Computed values

r²SCAN predicts that Ag diffusion along the Σ5(210)[001] STGB in fcc Ir (remark: this method missed its lab check) has an E_segr vs the solute in its ground-state site in bulk Ir (<0 = bound) of -1.03 eV.